Computed values

r2SCAN+rVV10 run on wurtzite AlN with 41.7% Er on the cation sublattice, zero stress, single Al28Er20N48 SQS, monodomain state (remark: this method missed its lab check) finished: piezoelectric tensor component d33 = 23.8 pm/V, piezoelectric tensor component d31 = -10.1 pm/V, piezoelectric tensor component d15 = -4.7 pm/V, d33,f (clamped film, along c) = 11.14 pm/V
r2SCAN run on wurtzite-type GaN with lithium substituted on 12.5% and silicon on 25% of the cation sites, zero stress, single Ga30Si12Li6N48 SQS, monodomain state (remark: the same calculation in r2SCAN+rVV10 missed its lab check) finished: piezoelectric tensor component d33 = 2.5 pm/V, piezoelectric tensor component d31 = -1.2 pm/V, piezoelectric tensor component d15 = -2.3 pm/V, d33,f (clamped film, along c) = 1.90 pm/V
PBEsol run on La-doped wurtzite ZnO with La on 4.17% of cation sites and charge-compensating vacancies on 2.08% of cation sites, zero stress, single Zn45La2O48 SQS, monodomain state (remark: the same calculation in r2SCAN+rVV10 missed its lab check) finished: piezoelectric tensor component d33 = 13.1 pm/V, piezoelectric tensor component d31 = -6.2 pm/V, piezoelectric tensor component d15 = -13.0 pm/V, d33,f (clamped film, along c) = 6.89 pm/V
LDA run on wurtzite-type ZnO with sodium substituted on 16.7% and aluminum on 16.7% of the cation sites, zero stress, single Zn32Na8Al8O48 SQS, monodomain state (remark: the same calculation in r2SCAN+rVV10 missed its lab check) finished: piezoelectric tensor component d33 = 14.5 pm/V, piezoelectric tensor component d31 = -6.7 pm/V, piezoelectric tensor component d15 = -12.4 pm/V, d33,f (clamped film, along c) = 7.15 pm/V
PBEsol run on polar orthorhombic HfO2 (space group 29) with cation-site Bi at 12.5% and compensating O vacancies on 3.12% of the O sublattice, stress-free, one Hf28Bi4O62 SQS, monodomain, 1 = long axis, 3 = polarization direction with fluorite as the nonpolar reference (remark: not checked against measurements) finished: piezoelectric tensor component d33 = -2.4 pm/V, piezoelectric tensor component d31 = -4.6 pm/V, piezoelectric tensor component d32 = -2.8 pm/V, piezoelectric tensor component d15 = -9.5 pm/V, piezoelectric tensor component d24 = 7.9 pm/V, d33,f (clamped film, along c) = -4.68 pm/V
HSE06 run on wurtzite-type GaN with beryllium substituted on 12.5% and titanium on 12.5% of the cation sites, zero stress, single Ga36Be6Ti6N48 SQS, monodomain state (remark: the same calculation in r2SCAN+rVV10 missed its lab check) finished: piezoelectric tensor component d33 = 4.0 pm/V, piezoelectric tensor component d31 = -1.6 pm/V, piezoelectric tensor component d15 = -1.7 pm/V, d33,f (clamped film, along c) = 2.94 pm/V
PBEsol run on wurtzite Al0.83Sc0.17N with 16.7% Y on the cation sublattice, zero stress, single Al32Sc8Y8N48 SQS, monodomain state (remark: the same calculation in r2SCAN+rVV10 missed its lab check) finished: piezoelectric tensor component d33 = 22.8 pm/V, piezoelectric tensor component d31 = -8.9 pm/V, piezoelectric tensor component d15 = -4.1 pm/V, d33,f (clamped film, along c) = 11.86 pm/V
PBEsol run on wurtzite-type AlN with boron substituted on 12.5% and gadolinium on 12.5% of the cation sites, zero stress, single Al36B6Gd6N48 SQS, monodomain state (remark: the same calculation in r2SCAN+rVV10 missed its lab check) finished: piezoelectric tensor component d33 = 10.4 pm/V, piezoelectric tensor component d31 = -4.7 pm/V, piezoelectric tensor component d15 = -6.1 pm/V, d33,f (clamped film, along c) = 6.08 pm/V
HSE06 run on wurtzite AlN with 4.17% Yb on the cation sublattice, zero stress, single Al46Yb2N48 SQS, monodomain state (remark: the same calculation in r2SCAN+rVV10 missed its lab check) finished: piezoelectric tensor component d33 = 6.2 pm/V, piezoelectric tensor component d31 = -2.5 pm/V, piezoelectric tensor component d15 = -2.9 pm/V, d33,f (clamped film, along c) = 4.56 pm/V
HSE06 run on wurtzite GaN with 16.7% Gd on the cation sublattice, zero stress, single Ga40Gd8N48 SQS, monodomain state (remark: the same calculation in r2SCAN+rVV10 missed its lab check) finished: piezoelectric tensor component d33 = 6.4 pm/V, piezoelectric tensor component d31 = -3.0 pm/V, piezoelectric tensor component d15 = -4.2 pm/V, d33,f (clamped film, along c) = 4.12 pm/V
PBEsol run on wurtzite Al0.75Sc0.25N with In on 4.17% of the cation sites, stress-free, one quasi-random Al34Sc12In2N48 cell, single domain (remark: the same calculation in r2SCAN+rVV10 missed its lab check) finished: piezoelectric tensor component d33 = 16.3 pm/V, piezoelectric tensor component d31 = -6.2 pm/V, piezoelectric tensor component d15 = -3.2 pm/V, d33,f (clamped film, along c) = 9.56 pm/V
LDA run on Ga,Nb-codoped polar orthorhombic Hf0.5Zr0.5O2 (Pca2₁) with 12.5% Ga and 12.5% Nb on the cation sites, stress-free, one Hf12Zr12Ga4Nb4O64 SQS, monodomain, 1 = long axis, 3 = polarization direction with fluorite as the nonpolar reference (remark: not checked against measurements; uncertain, as one strain is very soft; functionals disagree widely) finished: piezoelectric tensor component d33 = -2.5 pm/V
r2SCAN+rVV10 run on polar orthorhombic (space group No. 29) ZrO2 co-substituted with Al (3.12% of cation sites) and Ga (3.12% of cation sites) plus compensating O-site vacancies (1.56% of O sites), stress-free, one Zr30AlGaO63 SQS, monodomain, 1 = long axis, 3 = polarization direction with fluorite as the nonpolar reference (remark: not checked against measurements; functionals disagree widely) finished: piezoelectric tensor component d33 = -2.2 pm/V, d33,f (clamped film, along c) = -4.47 pm/V
HSE06 run on wurtzite-type Al0.75Sc0.25N with magnesium substituted on 2.08% and hafnium on 2.08% of the cation sites, zero stress, single Al34Sc12HfMgN48 SQS, monodomain state (remark: the same calculation in r2SCAN+rVV10 missed its lab check) finished: piezoelectric tensor component d33 = 15.9 pm/V, piezoelectric tensor component d31 = -5.8 pm/V, piezoelectric tensor component d15 = -2.6 pm/V, d33,f (clamped film, along c) = 9.54 pm/V
LDA run on wurtzite AlN with 8.33% Er on the cation sublattice, zero stress, single Al44Er4N48 SQS, monodomain state (remark: the same calculation in r2SCAN+rVV10 missed its lab check) finished: piezoelectric tensor component d33 = 8.5 pm/V, piezoelectric tensor component d31 = -3.5 pm/V, piezoelectric tensor component d15 = -3.5 pm/V, d33,f (clamped film, along c) = 5.83 pm/V
PBEsol run on wurtzite Ga0.75Sc0.25N with 25% Al on the cation sublattice, zero stress, single Ga24Sc12Al12N48 SQS, monodomain state (remark: the same calculation in r2SCAN+rVV10 missed its lab check) finished: piezoelectric tensor component d33 = 11.4 pm/V, piezoelectric tensor component d31 = -4.4 pm/V, piezoelectric tensor component d15 = -3.4 pm/V, d33,f (clamped film, along c) = 7.11 pm/V